{"compound": "near-interface Si dangling bond with three O neighbours in SiO2/Si(001) (model 3)", "system": "3.6 Å into the amorphous SiO2 from interface 2, total charge 0, reaction: Si-H + HCl → Si-Cl + H2", "method": "r²SCAN", "remark": "one path at one site in one model; not checked against measurements", "E_rel of the initial state (ref. charge-neutral passivated site alone and free HCl) [eV]": -0.08, "TS energy vs. isolated neutral passivated site + HCl(g) [eV]": 1.50, "final-state energy relative to the isolated neutral passivated site and gas-phase HCl [eV]": -0.57, "ΔE of reaction, isolated reactants to isolated products [eV]": -0.87}